{"compound": "Ga4AuRh5", "space_group": "R-3m", "method": "r²SCAN", "volume [Å³/atom]": 14.1}